With r2SCAN+rVV10, we obtain for a surface O atom (bonded to Si, and to W of the adsorbate; 0.4 Å below the adsorbate-free surface's top heavy atom) beside the adsorbed product of the step O-H* + W(NtBu)2(NMe2)2 → O-W(NtBu)2(NMe2)* + HNMe2 on α-cristobalite SiO2(101) with 4.9 single silanols per nm² (coverage 0.61 per nm²) (remark: the product may have lower forms) an interatomic distance between bonded O and Si atoms of 1.60 Å and a r(O_surf–W_ads) of 1.91 Å.